HSE06 ΔSCF on r²SCAN geometries run on non-crystalline In–Ga–Zn oxide with [In]:[Ga]:[Zn] = 2:1:1, Ga atom (with a share of the trapped electrons; neighbours O at 2.01, 2.04, 2.05 and 2.13 Å; nearest metal Zn at 2.69 Å; 1.56 Å from the defect) at an O vacancy (charge 0; the missing O was bonded to 2 Ga and 1 Zn; nearest metals Zn at 1.5 Å, Ga at 1.6 Å, Ga at 2.3 Å, Ga at 2.5 Å and Ga at 3.4 Å) (remark: not checked against measurements; a learned potential made the glass) finished: core-level Ga 2p binding-energy shift (relative to its element's mean in the defect-free film) = -0.38 eV
PBEsol ΔSCF on HSE06 geometries run on SiO2 on (110)-oriented Si, O atom (bonded to 2 Si at 1.64 to 1.67 Å with an angle of 120°; 1.5 Å from the defect's centre; 0.2 Å into the Si from the interface) at a Si vacancy (charge -1; spin moment 1 μB; 1.0 Å into the Si from the interface) in a stack (remark: atoms' shifts narrowly missed their lab check; one small model of the interface; the mean of any spin-split line; includes this model's interface dipole) finished: core-level O 1s binding-energy shift (relative to the mean line inside the amorphous SiO2 without the defect) = -1.34 eV
r²SCAN+rVV10//rev-vdW-DF2 run on the reaction CH3C(CH)O* + O* → CH3C(C)O* + OH* on Ni(111) (remark: the same calculation in rev-vdW-DF2 missed its lab check) finished: activation barrier from the separately adsorbed reactants = 1.29 eV
r²SCAN+rVV10 run on O/Ir(111) adsorption system (θ_O = 1/4 ML) (remark: the added element's arrangement is assumed) finished: work function = 5.73 eV
B2GP-PLYP-D3(BJ)//ωB97X-D3(BJ) run on the gas-phase dissociative ionization e⁻ + FeI(CO)2 → FeI(CO)⁺ + CO + 2 e⁻ (remark: not checked against measurements) finished: thermochemical threshold energy at 0 K = 8.93 eV
rev-vdW-DF2 run on the reaction Ru(cymene)(chd)* → Ru(cyclo[C(C(CH3)2)CHCHC(CH3)CHCH])(chd)* + H* on Ru(10-11), chd: 1,3-cyclohexadiene, cymene: p-cymene (remark: this method puts whole depositions too far uphill) finished: reaction energy (each species adsorbed separately) = -3.09 eV
ωB97M-V//ωB97X-D3(BJ) run on the gas-phase dissociation SiCl2(thf) → SiCl(thf) + Cl, thf: tetrahydrofuran (remark: not checked against measurements) finished: bond dissociation energy at 0 K = 4.56 eV
r2SCAN meta-GGA run on Mn impurity at the fcc Cu Σ9[1-10](111)/(-1-15) asymmetric tilt grain boundary, solute coverage of one atom per 1.00 nm² (remark: only its sign was checked against measurements) finished: Rice-Wang change in the work of separation per solute atom (negative if embrittling) (solute left where the cleavage finds it) = 0.14 eV, change in the work of separation per area (solute left where the cleavage finds it) = 0.02 J/m²